Calculated properties

an Al$_{3}$Cu$_{2}$(10-11) slab (R-3m, No. 166) (4.9-Å-thick slab) was studied in PBE (remark: doubtful), where its electronic density of states near the Fermi level (within about 0.2 eV) equals 0.287 states/eV per atom.
Within PBEsol, a film with its surfaces parallel to the (001) planes of W$_{2}$V (~13 Å thick ({110} of the parent cubic lattice)) is found to have an electronic density of states near the Fermi level (within about 0.2 eV) of 0.695 states/eV per atom.
a WHfN$_{2}$(11-20) slab (P-6m2, No. 187) (7.3-Å-thick slab) was studied in PBEsol, where its electronic density of states near the Fermi level (within about 0.2 eV) equals 0.537 states/eV per atom.
Within LDA, a two-dimensional structure of InSbTe$_{3}$ (R3m, No. 160) (2-layer-thick film) (remark: doubtful) is found to have an electronic density of states near the Fermi level (within about 0.2 eV) of 0.122 states/eV per atom.
Within PBEsol, a NiRu(10-10) slab (R-3m, No. 166) (6.0-Å-thick slab) is found to have an electronic density of states near the Fermi level (within about 0.2 eV) of 1.715 states/eV per atom.
Within revPBE, Ge (P63/mmc) is found to have an electronic density of states near the Fermi level (within about 0.2 eV) of 0.439 states/eV per atom and an average band velocity magnitude at E$_{F}$ of 12.54 10⁵ m/s.
a S(001) slab (Cmmm, No. 65) (15.5-Å-thick slab) was studied in r2SCAN, where its electronic density of states near the Fermi level (within about 0.2 eV) equals 0.496 states/eV per atom.
Within PBE, a NiTiGe$_{2}$(010) slab (Pmn2$_{1}$, No. 31) (11.5-Å-thick slab) is found to have an electronic density of states near the Fermi level (within about 0.2 eV) of 0.533 states/eV per atom.
Within r2SCAN, a (001) film of Cr (about 10 Å thick, with Fe for the outermost Cr) (remark: doubtful) is found to have an electronic density of states near the Fermi level (within about 0.2 eV) of 0.754 states/eV per atom, a spin polarization P close to the Fermi level of -17.02 % and a largest single-site spin moment (m$_{max}$) of 2.743 μB.
Within revPBE, AgPb (Pm-3m) is found to have an electronic density of states near the Fermi level (within about 0.2 eV) of 0.354 states/eV per atom and an average band velocity magnitude at E$_{F}$ of 11.39 10⁵ m/s.
Ta$_{6}$C$_{2}$N (P312, No. 149) was studied in PBEsol, where its electronic density of states near the Fermi level (within about 0.2 eV) equals 0.309 states/eV per atom.
Pt2Mo-type VNi2 (Immm) was studied in LDA, where its electronic density of states near the Fermi level (within about 0.2 eV) equals 0.866 states/eV per atom and its average band velocity magnitude at E$_{F}$ equals 3.479 10⁵ m/s.